Simulation summary

transition-state theory on HSE06-D3(BJ)//r2SCAN+rVV10 gives the reaction O-H* + AlMe3 → O-AlMe2* + CH4 (AlMe3 = trimethylaluminium) at a full inhibitor layer of (dimethylamino)trimethylsilane (bound by SiMe3(NMe2) + H* → SiC3H9* + C2H7N; 2.8 per nm²), less one molecule per cell, on amorphous SiO2 surface bearing 4.1 OH groups per nm² (10 Pa gas pressure, 1.45 nm² cell) (remark: not checked against measurements; one patch of a glass that a learned potential made; the slab has a lower form; with estimated vibrations) a log10 of the net rate per site in s⁻¹ at 150 °C, ignoring competing reactions of 0.6, a log10 of the net rate per site in s⁻¹ at 250 °C, ignoring competing reactions of 0.1 and a log10 of the net rate per site in s⁻¹ at 350 °C, ignoring competing reactions of -0.2.